With HSE03, we obtain for Cd substituting for Ti in alpha-TiCl3 [R-3] (25% Cd) a net spin magnetisation per cell of 2 μB and a largest single-site spin moment (m_max) of 0.822 μB.
Calculations on an Au atom occupying a Mg lattice site (site 3 of 7) in ordered Cd₀.₁₂₅Mg₀.₈₇₅S₀.₇₅Te₀.₂₅ [#156] (x_Au = 14.3%) with PBEsol (remark: doubtful) yield a net spin magnetisation per cell of 0.086 μB and a largest single-site spin moment (m_max) of 0.028 μB.
Calculations on a Cd atom occupying a Ga lattice site (site 1 of 4) in Ga₄Al₂N₃P₃ [#156] (substituted fraction x = 1/12) with PBEsol (remark: doubtful) yield a net spin magnetisation per cell of 0.112 μB and a largest single-site spin moment (m_max) of 0.015 μB.
With PBEsol+D3(BJ), we obtain for a neutral Zn vacancy in Mg4ZnO5 [R-3m] (40-atom cell) a net spin magnetisation per cell of 2 μB and a largest single-site spin moment (m_max) of 0.236 μB.